Calculated properties

DFT-r2SCAN predicts that monoclinic Sr2Sn4Te5S in C2/m, #12 (remark: doubtful: the cell and its end members may not have kept one structure) has a mixing energy relative to SrSn2Te3 and SrSn2S3 in the Immm structure of 15.82 meV atom⁻¹.